First-principles data

Formula & Case & Functional & Remark & Result \\
\hline
an isolated pair of neutral Lu and Re atoms & lowest electronic state found, relative to the separate atoms & scalar-relativistic MP2 & not checked against measurements; lacks spin-orbit coupling, which matters here; less sure, as one determinant describes the pair poorly & interaction energy (2 Å apart) -1.035 eV; interaction energy (2.2 Å apart) -1.344 eV \\
isolated Hf⁰–Tl⁰ atom pair & lowest-lying state found, measured from the free-atom dissociation limit & scalar-relativistic ωB97M-V & not checked against measurements & interaction energy (0.45 Å apart) 7705.6 eV; interaction energy (0.5 Å apart) 5402.4 eV; interaction energy (0.6 Å apart) 2756.0 eV; interaction energy (0.7 Å apart) 1522.6 eV; interaction energy (0.8 Å apart) 880.2 eV; interaction energy (0.9 Å apart) 527.2 eV \\